Simulation summary

Task: estimate the SevenNet-0 (machine-learned potential) result for SrCaAu2Sn2 (P-3m1).
Answer: VRH shear modulus G 15.94 GPa, Young's modulus (Voigt–Reuss–Hill average) 43.22 GPa, single-crystal elastic constant C11 95.94 GPa, single-crystal elastic constant C12 56.37 GPa, single-crystal elastic constant C13 33.84 GPa and single-crystal elastic constant C33 49.47 GPa

Task: estimate the PET-OMAD-S (machine-learned potential) result for LaPd2Sb (R-3m).
Answer: VRH shear modulus G 27.52 GPa, Young's modulus (Voigt–Reuss–Hill average) 74.83 GPa, single-crystal elastic constant C11 150.2 GPa, single-crystal elastic constant C12 76.41 GPa, single-crystal elastic constant C13 64.29 GPa and single-crystal elastic constant C33 105.5 GPa

Q: What does DFT (r2SCAN) give for MnRh2Al3 (P4/mmm) (remark: doubtful)?
A: The VRH shear modulus G is 100.4 GPa, the Young's modulus (Voigt–Reuss–Hill average) is 247.9 GPa, the single-crystal elastic constant C11 is 301.7 GPa, the single-crystal elastic constant C12 is 71.02 GPa, the single-crystal elastic constant C13 is 116.8 GPa and the single-crystal elastic constant C33 is 199.5 GPa.

Q: What does MACE-MPA-0 (machine-learned potential) give for ScZrAuZn (P4mm)?
A: The VRH shear modulus G is 36.60 GPa, the Young's modulus (Voigt–Reuss–Hill average) is 96.78 GPa, the single-crystal elastic constant C11 is 115.6 GPa, the single-crystal elastic constant C12 is 72.88 GPa, the single-crystal elastic constant C13 is 81.04 GPa and the single-crystal elastic constant C33 is 115.9 GPa.

Q: What does DFT (PBEsol) give for K2CaCdP2 (P-4m2)?
A: The VRH shear modulus G is 17.87 GPa, the Young's modulus (Voigt–Reuss–Hill average) is 44.94 GPa, the single-crystal elastic constant C11 is 65.10 GPa, the single-crystal elastic constant C12 is 14.41 GPa and the single-crystal elastic constant C13 is 18.01 GPa.

Q: What does MACE-MPA-0 (machine-learned potential) give for Zr6CSb (R-3)?
A: The VRH shear modulus G is 41.99 GPa, the Young's modulus (Voigt–Reuss–Hill average) is 111.4 GPa, the single-crystal elastic constant C11 is 172.7 GPa, the single-crystal elastic constant C12 is 78.65 GPa, the single-crystal elastic constant C13 is 72.46 GPa and the single-crystal elastic constant C33 is 172.3 GPa.

Task: estimate the PET-OMAD-S (machine-learned potential) result for Ba2Te2SeS3 (Fmm2).
Answer: VRH shear modulus G 16.19 GPa, Young's modulus (Voigt–Reuss–Hill average) 42.74 GPa, highest phonon frequency at q = 0 for the cell used in the calculation 205.3 cm-1, Voigt-Reuss-Hill Poisson ratio ν_VRH 0.320, polycrystalline P-wave velocity 3.426 km/s and speed of sound (shear waves, polycrystal) 1.763 km/s

Q: What does SevenNet-0 (machine-learned potential) give for Cr3N2 (R-3m)?
A: The VRH shear modulus G is 24.78 GPa, the Young's modulus (Voigt–Reuss–Hill average) is 73.01 GPa, the single-crystal elastic constant C11 is 511.8 GPa, the single-crystal elastic constant C12 is 440.0 GPa, the single-crystal elastic constant C13 is 370.8 GPa and the single-crystal elastic constant C33 is 708.4 GPa.

Task: estimate the PET-MAD-S 1.6 (machine-learned potential) result for Fr2PbCl4 (I4/mmm).
Answer: VRH shear modulus G 10.25 GPa, Young's modulus (Voigt–Reuss–Hill average) 26.23 GPa, single-crystal elastic constant C11 50.48 GPa, single-crystal elastic constant C12 4.45 GPa, single-crystal elastic constant C13 8.36 GPa and single-crystal elastic constant C33 35.87 GPa

Task: estimate the PET-OMat-S (machine-learned potential) result for Ca4NBiTe (Cmcm).
Answer: VRH shear modulus G 28.42 GPa, Young's modulus (Voigt–Reuss–Hill average) 69.75 GPa, Voigt-Reuss-Hill Poisson ratio ν_VRH 0.227, polycrystalline P-wave velocity 4.235 km/s, speed of sound (shear waves, polycrystal) 2.516 km/s and Debye temperature from elastic wave velocities 276.5 K

Q: What does PET-OMat-S (machine-learned potential) give for Ta3NbW2C3 (P3m1)?
A: The VRH shear modulus G is 126.2 GPa, the Young's modulus (Voigt–Reuss–Hill average) is 324.8 GPa, the single-crystal elastic constant C11 is 451.1 GPa, the single-crystal elastic constant C12 is 139.1 GPa, the single-crystal elastic constant C13 is 159.8 GPa and the single-crystal elastic constant C33 is 469.8 GPa.

Q: What does MACE-MPA-0 (machine-learned potential) give for Ta2Zr2Ru (I4/mmm)?
A: The VRH shear modulus G is 44.09 GPa, the Young's modulus (Voigt–Reuss–Hill average) is 118.0 GPa, the single-crystal elastic constant C11 is 228.3 GPa, the single-crystal elastic constant C12 is 91.04 GPa, the single-crystal elastic constant C13 is 100.7 GPa and the single-crystal elastic constant C33 is 119.2 GPa.

Task: estimate the PET-OMat-S (machine-learned potential) result for Ca2Pt2CoNiP4 (C222).
Answer: VRH shear modulus G 47.71 GPa, Young's modulus (Voigt–Reuss–Hill average) 125.8 GPa, Voigt-Reuss-Hill Poisson ratio ν_VRH 0.318, polycrystalline P-wave velocity 4.882 km/s, speed of sound (shear waves, polycrystal) 2.520 km/s and Debye temperature from elastic wave velocities 335.2 K

Q: What does SevenNet-0 (machine-learned potential) give for Cu2SiTe3 (Cmc21)?
A: The VRH shear modulus G is 7.00 GPa, the Young's modulus (Voigt–Reuss–Hill average) is 20.04 GPa, the Voigt-Reuss-Hill Poisson ratio ν_VRH is 0.431, the polycrystalline P-wave velocity is 3.222 km/s, the speed of sound (shear waves, polycrystal) is 1.119 km/s and the Debye temperature from elastic wave velocities is 126.8 K.

Task: estimate the SevenNet-l3i5 (machine-learned potential) result for Zr6AgAuZn4 (I4/mmm) (remark: doubtful: it relaxed to a cell whose proportions differ from the given one's by over 8%).
Answer: VRH shear modulus G 24.53 GPa, Young's modulus (Voigt–Reuss–Hill average) 68.48 GPa, highest phonon frequency at q = 0 for the cell used in the calculation 190.4 cm-1, formation energy referenced to the P4/mmm phases of Zr3AgZn2 and Zr3AuZn2 -0.828 meV/atom, Voigt-Reuss-Hill Poisson ratio ν_VRH 0.396 and polycrystalline P-wave velocity 4.229 km/s

Task: estimate the DFT (PBEsol) result for NaNbS2 (P63/mmc).
Answer: VRH shear modulus G 52.94 GPa, Young's modulus (Voigt–Reuss–Hill average) 131.0 GPa, single-crystal elastic constant C11 173.2 GPa, single-crystal elastic constant C12 52.03 GPa and single-crystal elastic constant C13 39.49 GPa

Q: What does PET-OMAD-S (machine-learned potential) give for Cd2HgSe2Te (Cm)?
A: The VRH shear modulus G is 13.72 GPa, the Young's modulus (Voigt–Reuss–Hill average) is 37.47 GPa, the Voigt-Reuss-Hill Poisson ratio ν_VRH is 0.365, the polycrystalline P-wave velocity is 3.155 km/s, the speed of sound (shear waves, polycrystal) is 1.452 km/s and the Debye temperature from elastic wave velocities is 156.3 K.

Q: What does PET-MAD-S 1.6 (machine-learned potential) give for KNaCd2Bi2 (P4mm)?
A: The VRH shear modulus G is 10.63 GPa, the Young's modulus (Voigt–Reuss–Hill average) is 27.42 GPa, the single-crystal elastic constant C11 is 49.52 GPa, the single-crystal elastic constant C12 is 6.74 GPa, the single-crystal elastic constant C13 is 14.50 GPa and the single-crystal elastic constant C33 is 28.64 GPa.

Q: What does MACE-MPA-0 (machine-learned potential) give for Nb6C2ON3 (Cm) (remark: doubtful: it relaxed to a cell whose proportions differ from the given one's by over 8%)?
A: The VRH shear modulus G is 72.06 GPa, the Young's modulus (Voigt–Reuss–Hill average) is 197.7 GPa, the highest phonon frequency at q = 0 for the cell used in the calculation is 571.4 cm-1, the formation energy referenced to the Amm2 phases of Nb3CN2 and Nb3CO2 is 43.97 meV/atom, the Voigt-Reuss-Hill Poisson ratio ν_VRH is 0.371 and the polycrystalline P-wave velocity is 6.852 km/s.

Q: What does SevenNet-0 (machine-learned potential) give for Ba2H3Cl (P-3m1)?
A: The VRH shear modulus G is 19.45 GPa, the Young's modulus (Voigt–Reuss–Hill average) is 50.70 GPa, the single-crystal elastic constant C11 is 65.28 GPa, the single-crystal elastic constant C12 is 32.34 GPa, the single-crystal elastic constant C13 is 27.92 GPa and the single-crystal elastic constant C33 is 81.19 GPa.

Q: What does PET-OMAD-S (machine-learned potential) give for AgZr2Al (P4/mmm)?
A: The VRH shear modulus G is 45.28 GPa, the Young's modulus (Voigt–Reuss–Hill average) is 118.2 GPa, the single-crystal elastic constant C11 is 134.2 GPa, the single-crystal elastic constant C12 is 83.36 GPa, the single-crystal elastic constant C13 is 82.98 GPa and the single-crystal elastic constant C33 is 145.6 GPa.

Task: estimate the DFT (PBEsol) result for Cs2MoOF5 (I4mm).
Answer: VRH shear modulus G 5.52 GPa, Young's modulus (Voigt–Reuss–Hill average) 14.70 GPa, single-crystal elastic constant C11 23.09 GPa, single-crystal elastic constant C12 11.10 GPa, single-crystal elastic constant C13 10.80 GPa and single-crystal elastic constant C33 20.49 GPa

Task: estimate the DFT (PBEsol) result for KNaAg2Se2 (P-3m1).
Answer: VRH shear modulus G 15.89 GPa, Young's modulus (Voigt–Reuss–Hill average) 41.19 GPa, single-crystal elastic constant C11 91.78 GPa, single-crystal elastic constant C12 49.52 GPa, single-crystal elastic constant C13 19.17 GPa and single-crystal elastic constant C33 25.10 GPa

Q: What does PET-OMat-S (machine-learned potential) give for SrRhAs (P6_3/mmc)?
A: The VRH shear modulus G is 25.60 GPa, the Young's modulus (Voigt–Reuss–Hill average) is 68.13 GPa, the single-crystal elastic constant C11 is 131.4 GPa, the single-crystal elastic constant C12 is 87.50 GPa, the single-crystal elastic constant C13 is 33.90 GPa and the single-crystal elastic constant C33 is 77.65 GPa.

Task: estimate the DFT (PBEsol) result for KNaCu2Se2 (P-3m1).
Answer: VRH shear modulus G 24.46 GPa, Young's modulus (Voigt–Reuss–Hill average) 61.50 GPa, single-crystal elastic constant C11 121.1 GPa, single-crystal elastic constant C12 49.25 GPa, single-crystal elastic constant C13 15.91 GPa and single-crystal elastic constant C33 41.85 GPa

Task: estimate the DFT (PBEsol) result for Mg2SiGeO6 (C2/m).
Answer: VRH shear modulus G 94.21 GPa, Young's modulus (Voigt–Reuss–Hill average) 242.9 GPa, highest phonon frequency at q = 0 for the cell used in the calculation 765.9 cm-1, formation energy referenced to the Cmcm phases of MgSiO3 and MgGeO3 9.163 meV/atom, Voigt-Reuss-Hill Poisson ratio ν_VRH 0.289 and polycrystalline P-wave velocity 8.226 km/s

Task: estimate the PET-OMAD-S (machine-learned potential) result for Na2CaHfTe4 (P2/m).
Answer: VRH shear modulus G 17.78 GPa, Young's modulus (Voigt–Reuss–Hill average) 44.40 GPa, Voigt-Reuss-Hill Poisson ratio ν_VRH 0.248, polycrystalline P-wave velocity 3.126 km/s, speed of sound (shear waves, polycrystal) 1.809 km/s and Debye temperature from elastic wave velocities 193.2 K

Task: estimate the PET-OMat-S (machine-learned potential) result for Ti3IrGa5 (P-62m).
Answer: VRH shear modulus G 51.25 GPa, Young's modulus (Voigt–Reuss–Hill average) 134.6 GPa, single-crystal elastic constant C11 174.5 GPa, single-crystal elastic constant C12 79.88 GPa, single-crystal elastic constant C13 103.3 GPa and single-crystal elastic constant C33 157.2 GPa

Task: estimate the PET-OMat-S (machine-learned potential) result for YNi4Ge (Cmmm).
Answer: VRH shear modulus G 62.25 GPa, Young's modulus (Voigt–Reuss–Hill average) 163.0 GPa, Voigt-Reuss-Hill Poisson ratio ν_VRH 0.309, polycrystalline P-wave velocity 5.374 km/s, speed of sound (shear waves, polycrystal) 2.822 km/s and Debye temperature from elastic wave velocities 389.6 K

Q: What does PET-MAD-S 1.6 (machine-learned potential) give for MgGa2SnN4 (Pmm2)?
A: The VRH shear modulus G is 82.44 GPa, the Young's modulus (Voigt–Reuss–Hill average) is 209.0 GPa, the Voigt-Reuss-Hill Poisson ratio ν_VRH is 0.268, the polycrystalline P-wave velocity is 6.853 km/s, the speed of sound (shear waves, polycrystal) is 3.860 km/s and the Debye temperature from elastic wave velocities is 548.0 K.

Task: estimate the DFT (PBEsol) result for CsRb2MgBr5 (Immm).
Answer: VRH shear modulus G 7.57 GPa, Young's modulus (Voigt–Reuss–Hill average) 19.69 GPa, Voigt-Reuss-Hill Poisson ratio ν_VRH 0.300, polycrystalline P-wave velocity 2.668 km/s and speed of sound (shear waves, polycrystal) 1.426 km/s

Task: estimate the DFT (PBEsol) result for Ca3Mg2Cu2P4 (P-3m1).
Answer: VRH shear modulus G 49.88 GPa, Young's modulus (Voigt–Reuss–Hill average) 121.1 GPa, single-crystal elastic constant C11 158.4 GPa, single-crystal elastic constant C12 47.72 GPa and single-crystal elastic constant C13 34.73 GPa